At the MACE-MPA-0 (machine-learned potential) level, TiP (space group P6<sub>3</sub>/mmc) shows a formation energy of -1.1 eV/atom. As measured, it has a formation enthalpy of -283 kJ/mol (hexagonal, 298 K).

At the SCAN level, CoNiCuAl3 (space group Amm2) (remark: doubtful: it includes the strain energy of another functional's geometry) shows a formation energy of -0.6 eV/atom.

At the SevenNet-0 (machine-learned potential) level, Y6ScInN8 (space group C2/m) shows a formation energy of -1.5 eV/atom.

According to PBEsol, B<sub>2</sub>NSb (space group R3m) has a formation energy of 0.7 eV/atom.

According to rev-vdW-DF2, ZnSnO<sub>2</sub> (space group P4/nmm) has a formation energy of -1.3 eV/atom.

At the PBEsol level, TaNbS5 (space group I4mm) shows a formation energy of -0.5 eV/atom.

According to LDA, Pb<sub>2</sub>CGe (space group P-4m2) has a formation energy of 1.1 eV/atom.

At the PBEsol level, Pb2ScNbO6 (space group P4/mmm) shows a formation energy of -2.3 eV/atom.

At the PBE+U level, GdPdGa (space group Pbcm) shows a formation energy of -0.8 eV/atom.

At the SevenNet-l3i5 (machine-learned potential) level, PbSi<sub>7</sub>C<sub>8</sub> (space group P3m1) shows a formation energy of 0.0 eV/atom.

At the PET-OMat-S (machine-learned potential) level, NbMoTe<sub>4</sub> (space group P-6m2) (remark: doubtful: it includes the strain energy of another functional's geometry) shows a formation energy of -0.3 eV/atom.

At the r2SCAN level, Cd<sub>3</sub>Al<sub>2</sub>SiO<sub>8</sub> (space group Cm) (remark: doubtful: it includes the strain energy of another functional's geometry) shows a formation energy of -2.2 eV/atom.

At the PBEsol level, ScAl<sub>3</sub>O<sub>6</sub> (space group P-3m1) shows a formation energy of -3.2 eV/atom.

At the SevenNet-0 (machine-learned potential) level, Ba3Mg2HgB3O9F3 (space group R3) shows a formation energy of -2.7 eV/atom.

According to PBE, Ta<sub>3</sub>TiP<sub>4</sub> (space group Pm-3m) has a formation energy of -0.6 eV/atom.

According to r2SCAN, NbNi<sub>4</sub> (space group I4/m) (remark: doubtful: it includes the strain energy of another functional's geometry) has a formation energy of -0.2 eV/atom.

At the PBEsol level, YLuTa<sub>2</sub>O<sub>8</sub> (space group C2) shows a formation energy of -3.3 eV/atom.

According to rSCAN, Sc<sub>3</sub>Ge<sub>2</sub>Cl (space group P-3m1) (remark: doubtful: it includes the strain energy of another functional's geometry) has a formation energy of -1.1 eV/atom.

According to LDA, InBeP (space group P4/nmm) (remark: doubtful: it includes the strain energy of another functional's geometry) has a formation energy of -0.1 eV/atom.

According to PBEsol, GeSn<sub>4</sub>C (space group P3m1) has a formation energy of 0.5 eV/atom.

According to RPBE, In<sub>2</sub>Ga<sub>5</sub>AlP<sub>8</sub> (space group P3m1) (remark: doubtful: it includes the strain energy of another functional's geometry) has a formation energy of -0.3 eV/atom.

At the r2SCAN level, LaTlSSe (space group R3m) (remark: doubtful: it includes the strain energy of another functional's geometry) shows a formation energy of -1.7 eV/atom.

According to PBE, Co2Pd5Cu21 (space group P4/mmm) has a formation energy of 0.0 eV/atom.

According to LDA, Zr<sub>2</sub>GeO<sub>6</sub> (space group I4/mmm) (remark: doubtful: it includes the strain energy of another functional's geometry) has a formation energy of -2.9 eV/atom.